First-principles data

At the ωB97X-D3(BJ) level, gaseous NFBr (name: bromofluoronitrogen) shows a N–F separation of 1.353 Å, a N–Br separation of 1.851 Å and a bromine–nitrogen–fluorine angle of 107 degrees.

At the ωB97X-D3(BJ) level, gaseous NF⁺ (doublet, cation of: nitrogen monofluoride) shows a N–F separation of 1.178 Å.

According to PBE0-D3(BJ), gaseous NFCl2 has a r(N-F) between the central atom and the ligand of 1.387 Å, a r(N-Cl) between the central atom and the ligand of 1.744 Å, an IAO partial charge of the central N atom of 0.00 e and a q(N) of the central atom from Bader analysis of 0.12 e.

According to ωB97X-D3(BJ), gaseous NF⁻ (doublet, anion of: nitrogen monofluoride) has a N–F separation of 1.477 Å.